Simulation summary

## interstitial C near the interface of SiO2 on 4H-SiC(1-100), 0.9 Å into the 4H-SiC from interface 1, bonded to 3 C at charge +2, bonded to 3 C + 1 Si at charge -2
HSE06 hybrid DFT results
remark: one site in one model; the defect moves or rebonds away from this site
net spin polarization N↑ − N↓ in charge state -1: 1 Bohr magnetons
closest-neighbor bond length of the C atom, to another C, charge state -1: 1.482 Å
IAO atomic charge of C for the defect in charge state -1: -0.05 e
Hirshfeld spin population of the most spin-polarized atom, C, charge state -1: 0.31 Bohr magnetons